Calculated properties

crystal & space group & case & method & remark & result \\
\hline
antiperovskite Sr$_{3}$PbO & Pm$\bar{3}$m & - & PBE & doubtful & polycrystalline longitudinal sound velocity 3.870 km/s; S-wave velocity of the polycrystalline material 2.404 km/s; Debye temperature from elastic constants 258.9 K \\
orthorhombic TiVGe$_{4}$ & F222 & (110) surface, 8.6 Å thick film & PBE & - & net magnetic moment μ 0.17 μ_B/atom \\
V$_{2}$AlC MAX phase & - & carbon-site chlorine, doped with 12.5% chlorine & PBEsol & - & electronic DOS in a window of about ±0.4 eV centered on the Fermi energy 0.590 states/eV per atom \\
rhombohedral MgCd$_{3}$S$_{2}$Te$_{2}$ & R3m & - & PBE & doubtful: the gap is so narrow that the bands may be inverted & CBM effective mass 0.10 m_e \\
hexagonal Nb$_{2}$MoN$_{3}$ & P$\bar{6}$m2 & - & PBEsol & doubtful & electronic DOS in a window of about ±0.4 eV centered on the Fermi energy 0.314 states/eV per atom \\
Ta2TiC3 & P-3m1 & (10-10) surface, 10.8 Å film & PBEsol & - & electronic DOS in a window of about ±0.2 eV centered on the Fermi energy 0.306 states/eV per atom \\
BaSrInTaO6 & I4/mmm & - & PBE & - & calculated density 7.037 g/cm^3; mean NN distance 2.185 angstrom; a 5.858 angstrom; unit-cell edge length c 16.96 angstrom; average distance from Ba to its 12 nearest neighbors 2.958 angstrom; average distance from Sr to its 12 nearest neighbors 2.969 angstrom \\
tetragonal Fe$_{4}$Ni & I4/m & (110) surface, 4.4 Å thick film & PBEsol & - & net magnetic moment μ 2.41 μ_B/atom \\